Simulation summary

crystal & functional & charge state with the lowest formation energy at midgap E$_{F}$ [e] \\
\hline
Ti on Mo's site in free-standing monolayer MoSSe (Janus 2H) & rev-vdW-DF2 & -1 \\